Simulation summary

Crystal; System; Functional; Remark; Result
amorphous Ga-Zn mixed oxide with a molar Ga-to-Zn ratio of 1:5; "Ga atom (bonded to 4 O; 3.96 Å from the defect) at interstitial H (charge +1; as a hydroxyl; nearest metals Zn at 2.5 Å, Zn at 2.5 Å, Zn at 2.6 Å, Zn at 2.8 Å and Zn at 2.9 Å)"; r²SCAN; "such values missed their lab check; a learned potential made the glass; includes a lasting rearrangement of the glass"; "⁷¹Ga NMR quadrupolar coupling parameter C_Q 18.4 MHz; asymmetry η_Q of the quadrupole coupling tensor 0.73"
amorphous In-Ga-Zn-O (In:Ga:Zn = 1:3:6); Ga atom (bonded to 4 O at 1.81 to 1.83 Å), defect-free, quenched sample 8; r2SCAN with semicore states; "such values missed their lab check; a learned potential made the glass"; ⁷¹Ga NMR quadrupolar coupling parameter C_Q -5.2 MHz
amorphous In-Ga mixed oxide with a molar In-to-Ga ratio of 1:2; "Ga atom (with a share of the trapped electrons; neighbours O at 1.85, 1.86 and 2.00 Å; nearest metal In at 2.79 Å; 1.47 Å from the defect) at an O vacancy (charge 0; the missing O was bonded to 2 In and 1 Ga; nearest metals Ga at 1.5 Å, In at 1.8 Å, In at 2.3 Å, Ga at 3.4 Å and Ga at 3.4 Å)"; LAK on r2SCAN geometries; "such values missed their lab check; a learned potential made the glass"; "⁷¹Ga NMR quadrupolar coupling parameter C_Q 20.3 MHz; asymmetry η_Q of the quadrupole coupling tensor 0.55"
amorphous Ga-Zn mixed oxide with a molar Ga-to-Zn ratio of 5:1; "Ga atom (bonded to 4 O; 2.90 Å from the defect) at an O vacancy (charge 0; the missing O was bonded to 3 Ga; nearest metals Ga at 1.5 Å, Ga at 1.5 Å, Ga at 2.4 Å, Ga at 2.9 Å and Ga at 3.3 Å)"; HSE06 on r2SCAN geometries; "such values missed their lab check; a learned potential made the glass"; ⁷¹Ga NMR quadrupolar coupling parameter C_Q 29.2 MHz
amorphous In-Ga mixed oxide with a molar In-to-Ga ratio of 3:1; "Ga atom (bonded to 5 O; 3.57 Å from the defect) at interstitial H (charge +1; as a hydroxyl; nearest metals In at 2.5 Å, In at 2.7 Å, In at 2.9 Å, In at 3.2 Å and In at 3.3 Å)"; HSE06 on r2SCAN geometries; "such values missed their lab check; a learned potential made the glass; the sign means little, as η is near 1"; ⁷¹Ga NMR quadrupolar coupling parameter C_Q 21.1 MHz
amorphous In-Ga-Zn oxide (In:Ga:Zn = 4:1:1); "Ga atom (bonded to 4 O; 3.60 Å from the defect) at an O vacancy holding one H (charge +1; as H on metal; the missing O was bonded to 2 In, 1 Ga and 1 Zn; nearest metals Ga at 1.6 Å, Zn at 2.1 Å, In at 2.4 Å, In at 2.5 Å and Ga at 3.2 Å)"; LAK on r2SCAN geometries; "such values missed their lab check; a learned potential made the glass; the sign means little, as η is near 1"; ⁷¹Ga NMR quadrupolar coupling parameter C_Q -8.9 MHz
amorphous In-Ga-Zn-O (In:Ga:Zn = 1:3:2); "Ga atom (neighbours O at 1.81, 1.82 and 1.86 Å; H at 1.67 Å; nearest metal Zn at 2.85 Å; 1.67 Å from the defect) at an O vacancy holding one H (charge +1; as H on metal; the missing O was bonded to 2 Ga and 1 Zn; nearest metals Ga at 1.8 Å, Ga at 1.9 Å, Zn at 2.2 Å, Ga at 2.9 Å and Zn at 3.4 Å)"; LAK on r2SCAN geometries; "such values missed their lab check; a learned potential made the glass; the sign means little, as η is near 1"; "⁷¹Ga NMR quadrupolar coupling parameter C_Q 12.6 MHz; asymmetry η_Q of the quadrupole coupling tensor 0.95"
amorphous In-Ga mixed oxide with a molar In-to-Ga ratio of 2:1; Ga atom (bonded to 4 O at 1.80 to 1.89 Å) (the higher in coupling of 2 such), defect-free, quenched sample 6; LAK on r2SCAN geometries; "such values missed their lab check; a learned potential made the glass"; ⁷¹Ga NMR quadrupolar coupling parameter C_Q 21.4 MHz
amorphous In-Ga-Zn-O (In:Ga:Zn = 2:1:1); "Ga atom (bonded to 4 O; 3.23 Å from the defect) at interstitial H (charge +1; as a hydroxyl; nearest metals Zn at 2.5 Å, In at 2.5 Å, Ga at 2.7 Å, In at 2.7 Å and In at 2.9 Å)"; LAK on r2SCAN geometries; "such values missed their lab check; a learned potential made the glass; includes a lasting rearrangement of the glass"; ⁷¹Ga NMR quadrupolar coupling parameter C_Q 18.8 MHz
amorphous In-Ga-Zn-O (In:Ga:Zn = 1:2:1); "Ga atom (neighbours O at 1.83, 1.84, 1.87 and 1.92 Å; nearest metal In at 3.09 Å; 3.19 Å from the defect) at an O vacancy (charge +2; the missing O was bonded to 1 In, 2 Ga and 1 Zn; nearest metals In at 2.2 Å, Ga at 2.3 Å, Ga at 2.3 Å, Zn at 2.4 Å and Ga at 3.2 Å)"; HSE06 on r2SCAN geometries; "such values missed their lab check; a learned potential made the glass; includes a lasting rearrangement of the glass; the sign means little, as η is near 1"; "⁷¹Ga NMR quadrupolar coupling parameter C_Q -15.9 MHz; asymmetry η_Q of the quadrupole coupling tensor 0.99"
amorphous In-Ga-Zn-O (In:Ga:Zn = 2:3:1); Ga atom (bonded to 4 O at 1.84 to 1.90 Å), defect-free, quenched sample 5; r2SCAN with semicore states; "such values missed their lab check; a learned potential made the glass"; ⁷¹Ga NMR quadrupolar coupling parameter C_Q -16.6 MHz
amorphous In-Ga-Zn oxide (In:Ga:Zn = 1:1:4); "Ga atom (bonded to 4 O; 3.63 Å from the defect) at interstitial H (charge -1; as H on metal; nearest metals Zn at 1.8 Å, Ga at 1.8 Å, Zn at 2.2 Å, Zn at 2.5 Å and Zn at 2.7 Å)"; r²SCAN; "such values missed their lab check; a learned potential made the glass; usually not the lowest form at this charge; the sign means little, as η is near 1"; "⁷¹Ga NMR quadrupolar coupling parameter C_Q -11.4 MHz; asymmetry η_Q of the quadrupole coupling tensor 0.96"